BaAgGaGe2 [I-4m2] by OFR2 -> density of states within about 0.2 eV of the Fermi level 0.274 states/eV per atom